Calculations on hexagonal MgRh₅ (#189) with TM yield a calculated bandgap energy of 0.00 eV.

Calculations on TlInO2 (R-3m) with DFT (PBEsol) yield a formation enthalpy of -1.22 eV/atom.

With DFT (PBEsol), we obtain for monoclinic AgCd₃Pt₆ (#6) an atomic volume of 16.0 Å³ per atom.

With DFT (PBEsol), we obtain for tetragonal ordered Mg₀.₅Zn₀.₅PbSe₂ (#111) a softest optical mode frequency at q = 0 (negative if unstable) of 31.24 cm⁻¹.

Calculations on Mg3Sc4Zr (P4/mmm) with DFT (r2SCAN) yield a density ρ of 3.025 g/cm³, an average nearest-neighbour interatomic distance of 3.176 Å, a unit cell dimension a of 3.291 Å, a lattice parameter c of 17.43 Å and an average nearest-neighbor distance at the 12-coordinate Zr site of 3.220 Å.

Calculations on tetragonal Cu₃RuTi₄ (#99) with hybrid DFT (HSE06) yield a calculated bandgap energy of 0.00 eV.

With HISS, we obtain for monoclinic Ni₂O₇PV (#8) a softest optical mode frequency at q = 0 (negative if unstable) of 135.4 cm⁻¹.

With r2SCAN+rVV10, we obtain for rhombohedral AgBr₆LiTe (#146) (remark: doubtful) a me* of 2.85 m_0.

With DFT (PBEsol), we obtain for orthorhombic AgAuO₂ (#47) (remark: without LO-TO splitting) an ω_max(Γ) of 553 cm⁻¹.

Calculations on rhombohedral LuNaPo₂ (#166) with MS0 yield a formation enthalpy of -0.97 eV/atom.

With DFT (r2SCAN), we obtain for tetragonal As₄BeGe₂Hg (#121) a density ρ of 6.083 g/cm³, an average nearest-neighbour interatomic distance of 2.345 Å, a unit cell dimension a of 5.646 Å, a lattice parameter c of 11.21 Å and an average nearest-neighbor distance at the 4-coordinate Hg site of 2.586 Å.

Calculations on hexagonal CeIr (#194) with PET-OMat-S (machine-learned potential) yield a Voigt–Reuss–Hill shear modulus of 29.26 GPa, an E_VRH of 80.75 GPa, an elastic stiffness coefficient c11 of 149.4 GPa, an elastic stiffness coefficient c12 of 106.9 GPa, an elastic stiffness coefficient c13 of 75.87 GPa and an elastic stiffness coefficient c33 of 192.1 GPa.

With MS1, we obtain for tetragonal InN₅Sc₂Y₂ (#107) a harmonic average of the effective mass of holes over crystal directions of 0.404 m_0.

With PET-OMat-S (machine-learned potential), we obtain for orthorhombic BiCu₂Tl (#59) (remark: without LO-TO splitting) an ω_max(Γ) of 208 cm⁻¹.

Calculations on PGaSO6 (P312) with DFT (PBEsol) yield a formation enthalpy of -0.99 eV/atom.

With evGW@r2SCAN, we obtain for CsSnTlCl6 (P312) a calculated minimum direct band gap of 4.345 eV.